A Mg substitutional on Al next to a N substitutional on O (Mg_{Al}–N_{O}) in alpha-Al2O3 (R-3c) (charge +1, spin 1/2, about C1 symmetry, nucleus: Al with 5 O at 1.86 to 1.96 Å and 1 N at 2.06 Å, 2.06 Å from the atom with the most spin) was studied in DD-PBE0 on HSE06 geometries (remark: the isotropic part lacks core polarization), where its ²⁷Al Fermi contact coupling A_iso equals -17.3 MHz and its ²⁷Al dipolar hyperfine coupling b (A_∥ = a_iso + 2b) equals 1.34 MHz.

Within DD-PBE0 on HSE06 geometries, Ni on Al's site in wurtzite AlN (P63mc) (charge +1, spin 1, about C3v symmetry, nucleus: Al with 4 N at 1.89 Å, 5.03 Å from the atom with the most spin) (remark: may be spin-contaminated; the isotropic part lacks core polarization) is found to have a ²⁷Al Fermi contact coupling A_iso of -1.52 MHz and a ²⁷Al dipolar hyperfine coupling b (A_∥ = a_iso + 2b) of 0.04 MHz.